First-principles data

crystal  space group  case  method  remark  result  experiment
Pd$_{2}$Au$_{3}$Cu  C2/m  neutral Au on the Pd site (Au$_{\mathrm{Pd}}$) (site 3 of 3), 36-atom cell  HSE06  -  N(E) within ~0.4 eV of E$_{F}$ 0.257 states/eV per atom  -
Nb$_{3}$CoSb  P2$_{1}$/m  -  PBEsol  -  N(E) within ~0.4 eV of E$_{F}$ 0.825 states/eV per atom; G$_{VRH}$ 62.53 GPa; aggregate Young's modulus Y (VRH) 166.4 GPa; highest Γ-point phonon frequency of the simulation cell 335.2 cm-1; Poisson's ratio from the Hill-averaged bulk and shear moduli 0.331; longitudinal acoustic velocity (polycrystalline average) 5.304 km/s  -
Sr$_{3}$Rh$_{2}$Cu  R$\bar{3}$c  neutral vacancy on the Sr sublattice (V$_{\mathrm{Sr}}$), 24-atom cell  vdW-DF-cx  -  N(E) within ~0.4 eV of E$_{F}$ 0.617 states/eV per atom  -
Pd$_{4}$Au  Immm  -  HISS  -  N(E) within ~0.4 eV of E$_{F}$ 0.978 states/eV per atom  -
La2BiO2  I4/mmm  Sn substituting for Bi, 1 in 5  PBEsol  -  N(E) within ~0.4 eV of E$_{F}$ 0.210 states/eV per atom  -
ScTiSi  P4/nmm  Ta incorporated on the Ti sublattice (Ta$_{\mathrm{Ti}}$), 1 in 8  r2SCAN  -  N(E) within ~0.4 eV of E$_{F}$ 0.768 states/eV per atom  -
AuInSn  F$\bar{4}$3m  neutral In on the Au site (In$_{\mathrm{Au}}$), 24-atom cell  HSE06  doubtful  N(E) within ~0.4 eV of E$_{F}$ 0.317 states/eV per atom  -
Cu3Au-type VPt$_{3}$  -  -  SCAN+rVV10  -  N(E) within ~0.4 eV of E$_{F}$ 0.802 states/eV per atom; spin polarisation near the Fermi level 51.64 %; maximum site-projected spin moment 1.655 μ_B  VPt3 (phase not stated): ordered moment = 1 μB (for V, 1.7 K, atomically ordered)